{"formula": "InAlY2Br8", "sg": "P-1, no. 2", "case": "using the Y2AlInI8 cell parameters", "xc": "r²SCAN+rVV10", "lowest optical phonon at the zone centre (negative if imaginary) [cm⁻¹]": -77.92}
{"formula": "NiAs-type MgSe", "sg": "P63/mmc", "xc": "r2SCAN", "formation energy [eV/atom]": -1.45, "measured": "MgSe (NaCl type (B1), Fm-3m): formation enthalpy = -272 kJ/mol (298 K)"}
{"formula": "Zn2Be2MgS5", "sg": "R3m, no. 160", "xc": "r2SCAN", "lowest optical phonon at the zone centre (negative if imaginary) [cm⁻¹]": 50.08, "mean lattice thermal conductivity at 300 K [W/(m K)]": 14.86, "lattice thermal conductivity across the c axis at 300 K [W/(m K)]": 18.57, "mean lattice thermal conductivity at 300 K with a single isotope of each element [W/(m K)]": 15.50}
{"formula": "ScTiFe4", "sg": "F-43m", "xc": "AM05+SOC", "remark": "doubtful", "density of states within about 0.2 eV of the Fermi level [states/eV per atom]": 0.757, "largest spin moment on one atom [μB]": 1.920, "largest orbital moment on one atom, in size [μB]": 0.040}